DFT results

DFT (r2SCAN) predicts that Na2ZnPt2O6 (C2/m) (at 300 K) has a force from third-order IFCs as % of that from second-order IFCs at classical thermal displacements of 14, a percent 4-phonon contribution to τ⁻¹ of heat-carrying phonons of 8 and a coherence contribution to lattice thermal conductivity in percent of 4. DFT (r2SCAN) gives In3O2F5 (Pnma) (at 300 K) a force from third-order IFCs as % of that from second-order IFCs at classical thermal displacements of 16, a percent 4-phonon contribution to τ⁻¹ of heat-carrying phonons of 8 and a coherence contribution to lattice thermal conductivity in percent of 23. DFT (r2SCAN) predicts that Al2Ca3N4 (Pnna) (T = 300 K) has a force from third-order IFCs as % of that from second-order IFCs at classical thermal displacements of 14, a percent 4-phonon contribution to τ⁻¹ of heat-carrying phonons of 6 and a coherence contribution to lattice thermal conductivity in percent of 18. DFT (r2SCAN) gives ZnCN2 (zinc carbodiimide) (I-42d) (T = 600 K) a force from third-order IFCs as % of that from second-order IFCs at classical thermal displacements of 23, a percent 4-phonon contribution to τ⁻¹ of heat-carrying phonons of 46 and a coherence contribution to lattice thermal conductivity in percent of 25. r2SCAN+U gives CrTaO4 (I41md) (at 600 K) a force from third-order IFCs as % of that from second-order IFCs at classical thermal displacements of 19, a percent 4-phonon contribution to τ⁻¹ of heat-carrying phonons of 8 and a coherence contribution to lattice thermal conductivity in percent of 8. r2SCAN+rVV10 gives As4Ca3In2 (Pnnm) (T = 600 K) a force from third-order IFCs as % of that from second-order IFCs at classical thermal displacements of 27, a percent 4-phonon contribution to τ⁻¹ of heat-carrying phonons of 19 and a coherence contribution to lattice thermal conductivity in percent of 23. r2SCAN+U gives Mn2O8P2Sr (R-3) (T = 300 K) a force from third-order IFCs as % of that from second-order IFCs at classical thermal displacements of 14, a percent 4-phonon contribution to τ⁻¹ of heat-carrying phonons of 21 and a coherence contribution to lattice thermal conductivity in percent of 26. r2SCAN+rVV10 predicts that NaPSr (P-62m) (T = 300 K) has a force from third-order IFCs as % of that from second-order IFCs at classical thermal displacements of 17, a percent 4-phonon contribution to τ⁻¹ of heat-carrying phonons of 5 and a coherence contribution to lattice thermal conductivity in percent of 6.